Task: estimate the SevenNet-l3i5 (machine-learned potential) result for the (11-20) surface of Li2BiNbO6 (R-3) (10.5 Å film).
Answer: surface energy 0.80 J m⁻²

Q: What does r²SCAN give for a neutral S vacancy in TaSnS2 (P63/mmc) (32-atom cell, from the pure elements) (remark: doubtful: it includes the strain energy of another functional's geometry)?
A: The E_form is 3.41 eV.